1. strontium zirconium selenide (SrZrSe3) (Pnma): perturbation theory (r2SCAN) high-frequency dielectric constant used as input to AMSET 8.4
2. Hf3GeO8 (I-42m): perturbation theory (r2SCAN) high-frequency dielectric constant used as input to AMSET 4.5
3. Pb3(AsO4)2 (P21/c): perturbation theory (r2SCAN) high-frequency dielectric constant used as input to AMSET 4.5
4. lithium copper gallium telluride (LiCuGa2Te4) (I-4): perturbation theory (r2SCAN) high-frequency dielectric constant used as input to AMSET 9.0